DFT results

crystal	symmetry	case	theory	minimum Cl-Ta distance [Å]	distance from Cl to the nearest ideal C lattice site (vacant) [Å]	site-to-site distance d for the Cl jump [Å]
Ta2AlC	P6_3/mmc	diffusion of interstitial Cl, at the highest saddle for diffusion in three dimensions, Cl next to 3 Ta, host C displaced off the lattice sites	DFT-r2SCAN	2.21	1.18	2.45